According to PBE, InGa2AlO6 (space group #8) has a formation energy of -2.03 eV/atom. According to PBEsol, MgPdO2 (space group #166) has a formation energy of -1.26 eV/atom. According to RPBE+D3, ordered GaP0.5As0.5 (space group #8) (remark: doubtful: it includes the strain energy of another functional's geometry) has a formation energy of -0.39 eV/atom. At the PBEsol level, Zr4S5TeSe2 (space group Cm) shows a formation energy of -1.44 eV/atom. At the PBE level, ScAlO3 (space group #160) shows a formation energy of -2.93 eV/atom. At the PBEsol level, ordered Hf0.5Zr0.5 (space group #187) shows a formation energy of 0.00 eV/atom. According to r²SCAN, CsNaSe (space group F-43m) has a formation energy of -1.08 eV/atom. At the r²SCAN level, ordered Zr0.5Ti0.5O2 (space group #12) shows a formation energy of -3.47 eV/atom. Measurements on ZrTiO4 (Pbcn) find a formation enthalpy of -2024.1 kJ/mol, or -3.4964 eV/atom (298 K). At the PET-OMat-S (machine-learned potential) level, KH (space group #225) shows a formation energy of -0.22 eV/atom. As measured, it has a formation enthalpy of -57.82 kJ/mol, or -0.2996 eV/atom (B1, 298 K). According to rev-vdW-DF2, GeBiSbSe4 (space group R3m) has a formation energy of -0.07 eV/atom. According to PBE+U, KCo2Nb3O10 (space group P4/mmm) has a formation energy of -2.27 eV/atom. At the PBEsol level, an ultrathin sheet of NbSnS4 shows a formation energy of -0.67 eV/atom. At the SevenNet-0 (machine-learned potential) level, YInO3 (space group #155) shows a formation energy of -2.56 eV/atom. At the PBE level, TmMo2Ni10 (space group #71) shows a formation energy of -0.16 eV/atom. According to PBEsol, MgTiGeO5 (space group #38) has a formation energy of -2.50 eV/atom. At the PET-OMat-S (machine-learned potential) level, RuFe2Pt (space group P4/mmm) shows a formation energy of 0.01 eV/atom.